First-principles data

W(110) surface with a 1/2 ML (2×1) oxygen overlayer in threefold sites, surface W atom (bonded to O and 10 W, and to N of the adsorbate; 1.0 Å below the adsorbate-free surface's top heavy atom) beside the adsorbed product of the step SiH3(NiPr2) → SiH3* + NiPr2*, surface concentration Γ = 0.88 nm⁻² / r2SCAN ΔSCF on r2SCAN+rVV10 geometries (remark: its lab check passed, but had no case like this; the product may have lower forms) / core-level W 4f7/2 binding energy (from the Fermi level, calibrated to one measured line): 31.73 eV / core-level W 4f7/2 binding-energy shift (relative to the substrate's own line): 0.34 eV / initial-state part of the W 4f7/2 shift (relative to the substrate's own line): 0.44 eV / final-state (screening) part of the W 4f7/2 shift (relative to the substrate's own line): -0.10 eV